Simulation summary

Crystal	Space group	Method	Result
SnVSe2	P-6m2	r²SCAN	mean spins with what they induce (V) 1.09 μB
Fe2(C2O4)(HPO4)2·4H2O	P21/c, monoclinic	r²SCAN+U+rVV10	field gradient Vzz (Fe) -2.49 ×10²¹ V/m²; field gradient's asymmetry (Fe) 0.66; field gradient Vzz (C) 3.73 ×10²¹ V/m²; field gradient's asymmetry (C) 0.30; field gradient Vzz (P) 2.14 ×10²¹ V/m²; field gradient's asymmetry (P) 0.43
ThCr2Si2-type PrCo2Si2	I4/mmm	r²SCAN	bulk modulus 123 GPa
KLiMn2Si4O12	C2/m	r²SCAN with spin–orbit coupling	magnetic anisotropy constant 0.86 MJ/m³; magnetic anisotropy energy 0.64 meV per magnetic atom
CaAu6Al4	P-6m2, hexagonal	r²SCAN	plasma frequency 5.53 eV; rms Fermi velocity 7.90 ×10⁵ m/s; resistivity times mean free path 14.2 ×10⁻¹⁶ Ω m²; lowest plasma frequency 5.28 eV; highest plasma frequency 6.00 eV; resistivity times mean free path along best axis 12.6 ×10⁻¹⁶ Ω m²
MgNi2Ga2	P4/mbm	r²SCAN	volume 13 Å³ per atom
KLa5Te8	I-4, tetragonal	r²SCAN+rVV10	formation energy -1.8 eV per atom
Cs2Cu2PaS4	C2/m, monoclinic	r²SCAN+rVV10	electron mass (along b) 1.5 m_e; electron mass (along a) 2.6 m_e
Bi5S7	C2/m, monoclinic	r²SCAN+rVV10	reflectance (450 nm) 48 %; reflectance (550 nm) 43 %; reflectance (633 nm) 38 %; reflectance (650 nm) 37 %
Fr2LiBiI6	Fm-3m, cubic	r²SCAN+rVV10	mean Bader basin volume (Fr) 47.0 Å³; mean Bader basin volume (Li) 4.2 Å³; mean Bader basin volume (Bi) 23.5 Å³; mean Bader basin volume (I) 51.5 Å³
SrYAgBr6	P-31c	r²SCAN+rVV10	distance to the next valence band 0.00 eV
Mn3F8·12H2O	P-1, triclinic	r²SCAN+U+rVV10	nearest neighbours (O–H) 0.97 Å; nearest neighbours (H–F) 1.63 Å; nearest neighbours (Mn–F) 1.85 Å; nearest neighbours (Mn–O) 2.12 Å